{"compound": "cubic SnBaO3", "method": "r2SCAN", "nearest neighbours (Sn–O) [Å]": 2.07, "nearest neighbours (Ba–O) [Å]": 2.92}
{"compound": "monoclinic Rb3CmAt6", "space_group": "C2", "method": "r2SCAN+rVV10", "nearest neighbours (Cm–At) [Å]": 3.19, "nearest neighbours (Rb–At) [Å]": 3.65}
{"compound": "monoclinic C15H18BrNO4S", "space_group": "P2_1", "method": "r2SCAN+rVV10", "nearest neighbours (C–Br) [Å]": 1.91}
{"compound": "Li2GaAlSe4", "space_group": "I-4", "method": "r2SCAN", "nearest neighbours (Al–Se) [Å]": 2.39, "nearest neighbours (Ga–Se) [Å]": 2.42, "nearest neighbours (Li–Se) [Å]": 2.55}
{"compound": "FrNa2BS3", "space_group": "Pmmn", "method": "r2SCAN+rVV10", "nearest neighbours (B–S) [Å]": 1.81, "nearest neighbours (Na–S) [Å]": 2.75, "nearest neighbours (Fr–S) [Å]": 3.57}
{"compound": "tetragonal Au5AgSi", "space_group": "P4/mmm", "method": "r2SCAN", "nearest neighbours (Au–Si) [Å]": 2.55, "nearest neighbours (Au–Au) [Å]": 2.93, "nearest neighbours (Ag–Au) [Å]": 2.94}
{"compound": "monoclinic Ba5Si2N6", "space_group": "C2/m", "method": "r2SCAN", "nearest neighbours (Si–N) [Å]": 1.75, "nearest neighbours (Ba–N) [Å]": 2.63}
{"compound": "monoclinic TiGaSe3", "space_group": "P2_1/m", "method": "r2SCAN+rVV10", "nearest neighbours (Ga–Se) [Å]": 2.35, "nearest neighbours (Ti–Se) [Å]": 2.53}